Calculated properties

shorted capacitor of tetragonal (P4mm) BaTiO3 (001) on SrO-ended SrRuO3(001) and under SrO-ended SrMoO3(001), 17 cation planes thick, ending in TiO2, cubic perovskite SrRuO3 and cubic perovskite SrMoO3 strained to fit the film, abrupt single-domain model, polarized away from the top interface, reached by spontaneous reversal from the opposite polarity, at the interface that the polarization points toward by r²SCAN+rVV10 (remark: not checked against measurements) -> interfacial Ti–Sr contact density (Ti in the film, Sr in the electrode) 25.4 per nm², minimum d(Ti–Sr) across the interface (film Ti, electrode Sr) 3.41 Å, mean interfacial bond length between film Ti and electrode Sr 3.41 Å, interfacial Ba–Sr contact density (Ba in the film, Sr in the electrode) 6.4 per nm², minimum d(Ba–Sr) across the interface (film Ba, electrode Sr) 3.99 Å, mean interfacial bond length between film Ba and electrode Sr 3.99 Å
zinc-blende GaP (F-43m), Sb on Ga's site, in its lowest form at each charge by HSE (remark: it may have changed its form; not checked against measurements) -> formation energy at -2% (001) biaxial strain relative to the unstrained crystal, q = 0 146 meV, formation energy change ΔE_form of the defect in charge state 0 (uniaxial stress ∥ [110], -1% strain) 2 meV
orthorhombic zirconium disilicide (Cmcm), free-standing (010) slab, 0.99 nm thick,, atomic layers: 6, termination: Si on Zr (both surfaces), as-cut outer layer spacing: 2.14 Å by r²SCAN (remark: not checked against measurements) -> excess energy with respect to bulk at 0 K with diamond-cubic silicon as the reference for surplus atoms 0.457 eV per atom, nominal-area surface energy γ (0 K, excess atoms at the chemical potential of bulk Si in the diamond structure) 2.17 J m⁻²
the reaction SiOCH(CH3)2* → CH3CH(CH3)O* + Si* on Si/Ti-terminated C54-TiSi2(131) (axes a < b < c) by RPBE//rev-vdW-DF2 -> barrier height from the adsorbed reactant to the transition state 0.08 eV